Computed values

Task: estimate the PBEsol result for monoclinic C2H6Cl2SSe [No. 4].
Answer: theoretical E_g^dir 2.741 eV

Task: estimate the DD-PBE0 result for orthorhombic ordered InOCl0.5Br0.5 [No. 25] (lattice parameters set to Tl2O2ClBr values).
Answer: theoretical E_g^dir 4.290 eV